According to r²SCAN+rVV10, SrHfTe<sub>3</sub> (space group C2/m) has a formation energy of -1.3 eV per atom. According to r²SCAN, LiCdZn2F8 (space group C2/m) has a formation energy of -2.4 eV per atom.